First-principles data

PtCuSb (space group Cmce, no. 64) by GGA-PBEsol => bulk modulus 145 GPa